Simulation summary

With HISS, we obtain for a substitutional Ti impurity at the Al site paired with interstitial H in AlN (μ_tot(q = +2) = 0 μB, μ_tot(q = +1) = 1 μB, q = +2 in a metastable atomic configuration) (remark: one charge is never the lowest (negative U); the pair isn't bound at some charges; such values missed their lab check) an emission FWHM at 0 K for electron capture in charge state +2 of 0.66 eV and a 0 K emission peak width (FWHM) for capture of a VBM hole by the +1 charge state of 0.63 eV. Calculations on Ge on Si's site next to interstitial H in beta-Si3N4 in P63/m (net spin 1 μB at charge 0 and 0 μB at charge -1) with HISS (remark: it has rearranged away from the named sites; one charge is never the lowest (negative U); such values missed their lab check) yield an emission FWHM at 0 K for electron capture in charge state 0 of 0.61 eV and a 0 K emission peak width (FWHM) for capture of a VBM hole by the -1 charge state of 0.55 eV. With DD-r2SCAN, we obtain for a substitutional Cu impurity at the Y site in cubic Y2O3 in Ia-3, No. 206 (6-fold O-coordinated Y site, mean distance 2.28 Å, total magnetic moment 2 μB for q = +2 and 1 μB for q = +1) (remark: the same atoms are lower as another defect; such values missed their lab check) an emission FWHM at 0 K for electron capture in charge state +2 of 0.54 eV. Calculations on a substitutional W impurity at the Hf site in polar orthorhombic HfO2 in Pca21, No. 29 (spin-polarized, total moment 1 μB at charge state -3 and 0 μB at charge state -4) with HISS (remark: such values missed their lab check) yield a 0 K emission peak width (FWHM) for capture of a VBM hole by the -4 charge state of 0.41 eV. With HISS, we obtain for a substitutional Au impurity at the Cd site in CdTe (spin-polarized, total moment 1 μB at charge state 0 and 0 μB at charge state -1) (remark: such values missed their lab check) an emission FWHM at 0 K for electron capture in charge state 0 of 0.11 eV and a 0 K emission peak width (FWHM) for capture of a VBM hole by the -1 charge state of 0.09 eV. With HISS, we obtain for Y on C's site in C in Fd-3m (net spin 0 μB at charge +1 and 1 μB at charge 0) (remark: the spin is unsure; may be a broken-symmetry spin state; such values missed their lab check) an emission FWHM at 0 K for electron capture in charge state +1 of 0.28 eV and a 0 K emission peak width (FWHM) for capture of a VBM hole by the 0 charge state of 0.24 eV. Calculations on a substitutional F impurity at the O site paired with a substitutional Sn impurity at the Si site in α-quartz SiO2 (μ_tot(q = 0) = 1 μB, μ_tot(q = -1) = 0 μB, q = -1 in a metastable atomic configuration) with DD-r2SCAN (remark: it has rearranged away from the named sites; such values missed their lab check) yield an emission FWHM at 0 K for electron capture in charge state 0 of 0.58 eV and a 0 K emission peak width (FWHM) for capture of a VBM hole by the -1 charge state of 0.57 eV. Calculations on a substitutional S impurity at the O site in ordered Hf0.5Zr0.5O2 in Pc, No. 7 (O site, 2 Hf + 1 Zr neighbours at a mean 2.11 Å, net moment 0 μB at charge +4 and 1 μB at charge +3, metastable form at charge +4) with HISS (remark: it has rearranged away from the named sites; one charge is never the lowest (negative U); such values missed their lab check) yield an emission FWHM at 0 K for electron capture in charge state +4 of 0.58 eV. Calculations on interstitial H in BN in F-43m (net spin 1 μB at charge 0 and 0 μB at charge -1, in a metastable form at charge 0) with HISS (remark: such values missed their lab check) yield an emission FWHM at 0 K for electron capture in charge state 0 of 0.56 eV and a 0 K emission peak width (FWHM) for capture of a VBM hole by the -1 charge state of 0.86 eV. With r2SCAN, we obtain for a substitutional As impurity at the Al site in alpha-Al2O3 (μ_tot(q = -3) = 1 μB, μ_tot(q = -4) = 0 μB, q = -4 in a metastable atomic configuration) (remark: one charge is never the lowest (negative U); an unsure charge correction; such values missed their lab check) a 0 K emission peak width (FWHM) for capture of a VBM hole by the -4 charge state of 0.69 eV. With HISS, we obtain for As on Si's site next to a vacancy of Si in 4H-SiC in P63mc (on the hexagonal site of Si and the quasi-cubic site of Si, net spin 2 μB at charge +1 and 3 μB at charge 0, in a metastable form at charge +1) (remark: the same atoms are lower as another defect; may be a broken-symmetry spin state; the spin is unsure; such values missed their lab check) an emission FWHM at 0 K for electron capture in charge state +1 of 0.32 eV and a 0 K emission peak width (FWHM) for capture of a VBM hole by the 0 charge state of 0.37 eV. With r2SCAN, we obtain for a substitutional S impurity at the N site paired with a vacant Ga site in GaN (spin-polarized, total moment 1 μB at charge state -1 and 0 μB at charge state -2) (remark: such values missed their lab check) a 0 K emission peak width (FWHM) for capture of a VBM hole by the -2 charge state of 0.29 eV. Calculations on antisite Ga on the Zn sublattice paired with a native O interstitial in InGaZnO4 in P2/m, No. 10 (ordered-cation model, N↑ − N↓ equivalent to 1 μB at q = 0 and 0 μB at q = -1) with DD-r2SCAN (remark: one charge is never the lowest (negative U); such values missed their lab check) yield a 0 K emission peak width (FWHM) for capture of a VBM hole by the -1 charge state of 0.43 eV. With DD-r2SCAN, we obtain for a substitutional Nb impurity at the Zr site in m-ZrO2 (spin-polarized, total moment 0 μB at charge state +1 and 1 μB at charge state 0) (remark: such values missed their lab check) an emission FWHM at 0 K for electron capture in charge state +1 of 0.59 eV. With r2SCAN, we obtain for a substitutional Ni impurity at the La site in A-type La2O3 (μ_tot(q = -1) = 2 μB, μ_tot(q = -2) = 1 μB, q = -2 in a metastable atomic configuration) (remark: it has rearranged away from the named sites; one vibration describes it poorly; the host also self-traps holes; such values missed their lab check) a 0 K emission peak width (FWHM) for capture of a VBM hole by the -2 charge state of 0.38 eV. With HSE06, we obtain for a substitutional Ti impurity at the Ga site paired with a vacant O site in beta-Ga2O3 in C2/m, No. 12 (with the Ga site 6-coordinated by O (⟨d⟩ = 2.00 Å) and the O site 3-coordinated by Ga (⟨d⟩ = 1.87 Å), net spin moment 1 μ_B at q = +2, 0 μ_B at q = +1, q = +2 metastable) (remark: one charge is never the lowest (negative U); the pair isn't bound at some charges; such values missed their lab check) an emission FWHM at 0 K for electron capture in charge state +2 of 0.53 eV.